DFT results

Within r2SCAN+rVV10, the reaction O-[C3H9Si]* + Ru(EtCp)2 → O-Ru(EtCp)* + [C3H9Si]EtCp (Ru(EtCp)2 = bis(ethylcyclopentadienyl)ruthenium) at a full inhibitor layer of (dimethylamino)trimethylsilane (bound by SiMe3(NMe2) + H* → SiC3H9* + C2H7N; 2.5 per nm²), less one molecule per cell, on amorphous HfO2 surface bearing 6.7 OH groups per nm² (A = 1.19 nm² per cell) (remark: not checked against measurements; a higher saddle may lie on the way; an unconfirmed saddle; one patch of a glass that a learned potential made) is found to have a TS energy relative to separated reactants of 3.40 eV and an energy barrier with respect to the adsorbed state of 4.45 eV.
Within r2SCAN + transition-state theory with r2SCAN vibrations, an adsorbed Cu atom on fcc-Cu(110) (unreconstructed) (remark: this method missed its lab check) is found to have a log10[Dd (cm²/s)] across [-110] at T = 300 °C of -5.0, a log₁₀(δD_s,⊥ / cm³ s⁻¹) at 100 °C, perpendicular to [-110] of -19.5, a log₁₀(δD_s,⊥ / cm³ s⁻¹) at 300 °C, perpendicular to [-110] of -16.0 and a log₁₀(δD_s,⊥ / cm³ s⁻¹) at 400 °C, perpendicular to [-110] of -15.0.